Compound; Symmetry; System; Functional; Remark; Result; experimental value
Magnéli phase V5O9; P-1; +0.8% biaxial strain in the (001) plane; PBEsol; -; net moment 0.5 μB per atom; -
C2 Ta1 W3; P6_3/mmc; 8 GPa; PBEsol; -; "lattice constant a 2.978 Å; lattice constant c 19.41 Å; density 16.85 g/cm³; mean distance to the nearest neighbour 2.237 Å; shortest distance from C to its first shell of neighbours 2.083 Å; longest distance from C to its first shell of neighbours 2.159 Å"; -
Al1 Ga1 Te3; Cm; -; HSE06@PBE; -; calculated smallest direct gap 1.074 eV; -
Mg1 O2 Sn1; -; freestanding sheet, biaxially strained in plane by -2%; PET-MAD-S 1.6 (machine-learned potential); -; "energy relative to the unstrained cell 3.915 meV/atom; mean in-plane stress, positive in tension -2.291 N/m"; -
rutile WO2; P42/mnm; -; PBE; doubtful; energy of formation -1.9 eV per atom; WO2 (P21/c): formation enthalpy -2.037 eV/atom (298.15 K)
La3YO6; Pm; -1% biaxial strain in the (001) plane; BLYP; doubtful; mean electron mass 1.81 electron masses; -
Ge2 Si2 Ti3 V1; Pmmm; under biaxial strain of -1.6% in the (001) plane; r²SCAN; -; longest distance from V to its first shell of neighbours 2.879 Å; -
Ge1 O6 Si2; C222; +3% uniaxial strain parallel to [001]; HSE06@PBE; -; calculated smallest direct gap 6.636 eV; -
Ca1 Hf2 O5; Cmcm; under biaxial strain of -0.75% in the (001) plane; LDA; doubtful; hole mass (harmonic mean over directions) 1.567 m_e; -
Nb1 Ni6 V1; C2/m; -; vdW-DF-C09; -; energy of formation -0.3 eV per atom; -
Cs4PF; Pmn21; +4.5% biaxial strain in the (001) plane; LDA; -; density of states within about 0.4 eV of the Fermi level 0.351 states/eV per atom; -
Al1 Ga3 In4 N7 Sb1; Pm; -; PET-MAD-S 1.6 (machine-learned potential); without LO-TO splitting; top optical phonon 705 cm⁻¹; -